Computed values

| crystal | case | functional | isotropic ¹³C hyperfine coupling a [MHz] | axial ¹³C hyperfine coupling b (A∥ = a + 2b) [MHz] | net spin on the atom (in its Voronoi cell) [electrons] |
|---|---|---|---|---|---|
| cubic diamond (carbon) | Be<sub>C</sub>-Be<sub>C</sub> pair, charge +1, spin 1/2, about Cs symmetry, nucleus: C with 4 C at 1.51 to 1.56 Å, 1.51 Å from the atom with the most spin | DD-PBE0 on HSE06 geometries | -10.4 | 1.39 | 0.001 |
| 4H-silicon carbide | Ge<sub>Si</sub>-B<sub>C</sub> pair, 4H polytype, charge 0, spin 1/2, on the hexagonal site of Si and the quasi-cubic site of C, about C1 symmetry, nucleus: C with 4 Si at 1.89 Å, 6.2 Å from the atom with the most spin | DD-PBE0 on HSE06 geometries | 5.09 | 6.96 | 0.060 |